First-principles data

Co2PtNiSi4 [Pm] / GFN1-xTB (tight binding) (remark: doubtful: it relaxed to a cell whose proportions differ from the given one's by over 8%) / shear modulus (Hill average): 52.65 GPa / Young's modulus (Hill average): 140.2 GPa
wurtzite SiGe [P63mc] / GFN1-xTB (tight binding) / shear modulus (Hill average): 38.04 GPa / Young's modulus (Hill average): 97.73 GPa / energy relative to the P3m1 structure: 10.58 meV/atom